Computed values

The complex formed by a silicon-on-carbon antisite and vanadium on the silicon site in 4H-SiC (P6$_{3}$mc) (4H polytype, charge state +3, point group Cs) was studied in RPBE at r2SCAN's lattice, where its bond length Si-C (the shortest at the defect) equals 1.769 Å.